Within r2SCAN meta-GGA, ordered ScTe0.75Se0.25 (Cmmm) is found to have an intraband plasma frequency of 2.85 eV, an RMS Fermi velocity of 3.49 ×10⁵ m/s, a ρλ of 22.7 ×10⁻¹⁶ Ω m², an ω_p,min of 2.25 eV, a maximum plasma energy ħω_p of 3.56 eV and a ρ_0λ along the best axis of 15.8 ×10⁻¹⁶ Ω m².
Cu2RhSr (R-3m) was studied in r2SCAN meta-GGA, where its abs. cross section per particle volume (small sphere in water, 400–700 nm) equals 16 μm²/μm³ and its abs. cross section per particle volume (small sphere in water, 700–1350 nm) equals 5.3 μm²/μm³.
Y3Mg7Pt4 (C2/m) was studied in r2SCAN meta-GGA, where its width of the photon-energy range with hyperbolic dispersion equals 0.00 eV and its mean interband ε″ (800–2500 nm) equals 43.
SrBON (P2_1/c) was studied in r2SCAN meta-GGA, where its electron effective mass for density of states calculations equals 0.66 m_0, its CB effective density of states at 300 K equals 1.3e+19 cm^-3, its energy offset of the second conduction band from the first equals 0.51 eV, its effective hole mass equals 8.1 m_0, its hole DOS effective mass equals 9.0 m_0 and its 300 K effective density of valence-band states N_V equals 6.7e+20 cm^-3.